{"formula": "brownmillerite-type Al2Ca2O5", "xc": "G0W0 from r2SCAN", "theoretical G0W0 band gap [eV]": 6.40}